{"compound": "Mg4TaNbN6", "space_group": "C2", "method": "mBEEF", "heat of formation [eV per atom]": -1.21}